Calculated properties

| formula | space group | system | theory | result |
|---|---|---|---|---|
| HfSn4S8Se2 | C2/m | - | vdW-DF2 | calculated minimum direct band gap 1.018 eV |
| Rb2O8IBr | I-4m2 | at 10 GPa | SG4 | cell volume per atom 15.3 A^3/atom |
| ScTi2Cr3 | P4/mmm, #123 | +2.4% biaxial strain in the (001) plane | PBEsol+DMFT | calculated energy band gap 0.00 eV |
| Co3CuAl4 | Pmmm, #47 | on the lattice of Rh3CuAl4 | MS-PBEl | net spin moment 0.31 μ_B/atom |
| Na2AlGaTe4 | Pc | - | r2SCAN | me* 0.33 m_0 |
| Zr3CO | R-3, #148 | - | MS0 | DOS within ~0.2 eV of EF 0.410 states/eV per atom |
| RuCu3Al5 | I-4m2, #119 | +1.2% uniaxial strain along [100] | PBEsol | calculated energy band gap 0.00 eV |
| SnH3Br | Cmc21 | - | LDA | calculated minimum direct band gap 3.430 eV |